Q: What does r2SCAN+U give for AgCuF3 [C2/m, monoclinic]?
A: The electron occupation of the 4d subshell per silver atom is 9.9, the barycentre of the filled part of the Ag 4d band referenced to the valence band edge E_v is -1.29 eV, the electron occupation of the 3d subshell per copper atom is 9.1, the barycentre of the filled part of the Cu 3d band referenced to the valence band edge E_v is -3.91 eV, the electron occupation of the 2p subshell per fluorine atom is 5.7 and the barycentre of the filled part of the F 2p band referenced to the valence band edge E_v is -4.22 eV.

Q: What does DFT (r2SCAN) give for Mg2AuIn2 [I4/mmm, tetragonal]?
A: The real part of the dielectric constant at a wavelength of 633 nm is -35 and the imaginary dielectric function ε_2(633 nm) is 13.